DFT results

clean m-HfO₂(001), surface Hf atom (bonded to 4 O and 2 H, and to Si of the adsorbate; 0.8 Å below the adsorbate-free surface's top heavy atom) beside intact adsorbed Si2H6, θ = 0.95 nm⁻² by PBEsol ΔSCF on r2SCAN+rVV10 geometries (remark: its lab check passed, but had no case like this; the surface is metastable, as it has a lower form; at best metastable, as a reacted form is lower; a bond of the surface opens; less sure for a transition metal in a compound) → hafnium 4f7/2 core-electron binding energy shift (ΔCEBE) from the same level in the substrate -0.17 eV